First-principles data

formula & system & functional & remark & result \\
\hline
a free-standing (001) film of 10 cation layers cut from rutile (P42/mnm) TiO2 & in-plane lattice relaxed, with areas as cut, bare & r2SCAN+rVV10 & not checked against measurements & mean bond length in cation layer 1 (counted from the surface, mean of both faces) 1.819 Å; mean bond length in cation layer 2 (counted from the surface, mean of both faces) 1.922 Å; mean bond length in cation layer 3 (counted from the surface, mean of both faces) 1.918 Å; mean bond length in cation layer 4 (counted from the surface, mean of both faces) 1.933 Å; mean bond length in cation layer 5 (counted from the surface, mean of both faces) 1.933 Å \\
vacuum-separated ZrO$_2$ (111) slab containing 5 cation planes and constructed from the cubic structure (space group Fm-3m) & H$_2$O uptake: 4 per 45 Å² per face & r2SCAN+rVV10 & not checked against measurements; the film left that phase as it relaxed, and what it became depends on the search & mean bond length in cation layer 1 (counted from the surface, mean of both faces) 2.128 Å; mean bond length in cation layer 2 (counted from the surface, mean of both faces) 2.145 Å; mean bond length in cation layer 3 (counted from the surface, mean of both faces) 2.146 Å \\
t-Hf$_{0.5}$Zr$_{0.5}$O$_2$ (101) slab in vacuum (P42/nmc, 2 cation layers) & Miller indices referred to a 3.6 × 3.6 × 5.2 Å cell, alternating Hf and Zr planes, 4 H$_2$O adsorbed per 45 Å² cell on each surface & r2SCAN+rVV10 & not checked against measurements & mean bond length in cation layer 1 (counted from the surface, mean of both faces) 2.117 Å \\
a free-standing (101) film of 2 cation layers cut from tetragonal (P42/nmc) HfO2 & indexed on a 3.6 × 3.6 × 5.2 Å cell, with 4 × (O replaced by 2 F) on each face per 45 Å² cell & r2SCAN+rVV10 & not checked against measurements; the film left that phase as it relaxed, and what it became depends on the search; the phase may yet survive in DFT & mean bond length in cation layer 1 (counted from the surface, mean of both faces) 2.073 Å \\
theta-Al$_2$O$_3$ (001) slab model (space group C2/m, 6 cation layers, no substrate) & indexed to lattice parameters 11.8, 2.9 and 5.6 Å, clean slab with relaxed in-plane lattice vectors, areas of the bulk-truncated slab & r2SCAN+rVV10 & not checked against measurements; the film left that phase as it relaxed, and what it became depends on the search & mean bond length in cation layer 1 (counted from the surface, mean of both faces) 1.766 Å; mean bond length in cation layer 2 (counted from the surface, mean of both faces) 1.864 Å; mean bond length in cation layer 3 (counted from the surface, mean of both faces) 1.876 Å \\
10-cation-layer free-standing (11-20) slab of hexagonal wurtzite GaN (P63mc) & bare slab subjected to a biaxial strain of +2% & r2SCAN+rVV10 & not checked against measurements & mean bond length in cation layer 1 (counted from the surface, mean of both faces) 1.874 Å; mean bond length in cation layer 2 (counted from the surface, mean of both faces) 1.961 Å; mean bond length in cation layer 3 (counted from the surface, mean of both faces) 1.975 Å; mean bond length in cation layer 4 (counted from the surface, mean of both faces) 1.966 Å; mean bond length in cation layer 5 (counted from the surface, mean of both faces) 1.967 Å \\
freestanding (100)-oriented film of rocksalt MgO (Fm-3m, 7 cation layers thick) & 3×3 surface cell, no adsorbates & r2SCAN+rVV10 & not checked against measurements & mean bond length in cation layer 1 (counted from the surface, mean of both faces) 2.091 Å; mean bond length in cation layer 2 (counted from the surface, mean of both faces) 2.098 Å; mean bond length in cation layer 3 (counted from the surface, mean of both faces) 2.094 Å; mean bond length in cation layer 4 (counted from the surface, mean of both faces) 2.094 Å \\